According to HSE06, a nearest-neighbor O$_\text{C}$–Sn$_\text{C}$ pair in cubic diamond (C) (charge -1, spin 1/2, about C1 symmetry, nucleus: C with 4 C at 1.48 to 1.56 Å, 1.48 Å from the atom with the most spin) has an isotropic HFCC for ¹³C of -24.4 MHz, a dipolar ¹³C hyperfine coupling constant T (A∥ = a$_{iso}$ + 2T) of 1.74 MHz, a site spin magnetisation (Voronoi-cell integration) of 0.004 electrons, a spin-up minus spin-down s occupation in the atom's PAW sphere of -0.004 electrons and a spin-up minus spin-down p occupation in the atom's PAW sphere of -0.014 electrons. According to PBEsol on HSE06 geometries, Rh on Si's site in 3C-SiC (F-43m) (3C polytype, charge 0, spin 1/2, about C3v symmetry, nucleus: C with 4 Si at 1.89 Å, 5.68 Å from the atom with the most spin) has an isotropic HFCC for ¹³C of 14.1 MHz, a dipolar ¹³C hyperfine coupling constant T (A∥ = a$_{iso}$ + 2T) of 0.05 MHz and a site spin magnetisation (Voronoi-cell integration) of 0.003 electrons.